Simulation summary

Compound	System	Functional	Remark	Dissociation energy at 0 K [eV]
gas-phase dissociation Co(EtCp) → Co + EtCp	-	PBE0-D3(BJ)//ωB97X-D3(BJ)	not checked against measurements	2.69
cleavage of the B(NH2)–F bond in gas-phase BF(NH2)	-	r2SCAN-D4//ωB97X-D3(BJ)	not checked against measurements	5.94
gas-phase dissociation InCl2(dmp) → InCl(dmp) + Cl	dmp: 3-dimethylaminopropyl	B2GP-PLYP-D3(BJ)//ωB97X-D3(BJ)	not checked against measurements	4.20
gas-phase dissociation TiMeCl → TiCl + CH3	-	PBE0-D3(BJ)//ωB97X-D3(BJ)	not checked against measurements	2.65
cleavage of the CH2FCHF–H bond in gas-phase CH2FCH2F	parent molecule: 1,2-difluoroethane	B2GP-PLYP-D3(BJ)//ωB97X-D3(BJ)	not checked against measurements	4.12
the gas-phase dissociation Ni(EtCp)F → Ni(EtCp) + F	-	r2SCAN-D4//ωB97X-D3(BJ)	not checked against measurements	5.60
the gas-phase dissociation TaOCl3 → TaCl3 + O	-	r2SCAN-D4//ωB97X-D3(BJ)	not checked against measurements; a ground state's spin is unsure	8.26
gas-phase dissociation SiMe2Et → SiMeEt + CH3	-	PBE0-D3(BJ)//ωB97X-D3(BJ)	not checked against measurements	2.82
Fe(C4H6)(CO)3(g) dissociating to Fe(C4H6)(CO)2(g) and CO(g)	ligand: butadiene	r2SCAN-D4//ωB97X-D3(BJ)	not checked against measurements; the double hybrid and the other functionals disagree; a ground state's spin is unsure	2.21
the gas-phase dissociation Se(OH)(OiPr) → Se(OiPr) + OH	-	B2GP-PLYP-D3(BJ)//ωB97X-D3(BJ)	not checked against measurements	2.78
the gas-phase dissociation PhCOOH → Ph + HOCO	parent molecule: benzoic acid	B2GP-PLYP-D3(BJ)//ωB97X-D3(BJ)	not checked against measurements	4.62
gas-phase dissociation GeMe3(SMe) → GeMe2(SMe) + CH3	-	B2GP-PLYP-D3(BJ)//ωB97X-D3(BJ)	not checked against measurements	3.28
gas-phase dissociation InHEt → InH + C2H5	-	PBE0-D3(BJ)//ωB97X-D3(BJ)	not checked against measurements	0.92
the gas-phase dissociation AlMe2(NMe3) → AlMe2 + NMe3	-	CCSD(T)//ωB97X-D3(BJ)	not checked against measurements	1.10
gas-phase dissociation Ir(acac)(cod) → Ir(cod) + acac	acac: acetylacetonato, cod: 1,5-cyclooctadiene	B2GP-PLYP-D3(BJ)//ωB97X-D3(BJ)	not checked against measurements	5.33
cleavage of the ZrH2F–F bond in gas-phase ZrH2F2	-	CCSD(T)//ωB97X-D3(BJ)	not checked against measurements	6.97
the gas-phase dissociation SiF(OEt) → SiF + OEt	-	B2GP-PLYP-D3(BJ)//ωB97X-D3(BJ)	not checked against measurements; a structure keeps a stray imaginary mode	4.96
gas-phase dissociation SnCl3(OSiMe3) → SnCl2(OSiMe3) + Cl	-	ωB97M-V//ωB97X-D3(BJ)	not checked against measurements	3.64
the gas-phase dissociation Ru(CO)4(SMe2) → Ru(CO)4 + Me2S	-	ωB97M-V//ωB97X-D3(BJ)	not checked against measurements	1.06
cleavage of the WF4(NH2)–F bond in gas-phase WF5(NH2)	-	B2GP-PLYP-D3(BJ)//ωB97X-D3(BJ)	not checked against measurements	4.42
gas-phase dissociation BH3(SMe2) → BH2(SMe2) + H	-	PBE0-D3(BJ)//ωB97X-D3(BJ)	not checked against measurements	3.84
cleavage of the SiFBrI–F bond in gas-phase SiF2BrI	-	CCSD(T)//ωB97X-D3(BJ)	not checked against measurements	6.59
W(NH2)2(g) dissociating to W(NH2)(g) and NH2(g)	-	CCSD(T)//ωB97X-D3(BJ)	not checked against measurements; a ground state's spin is unsure	3.89
cleavage of the HfI3–I bond in gas-phase HfI4	-	ωB97M-V//ωB97X-D3(BJ)	not checked against measurements	3.58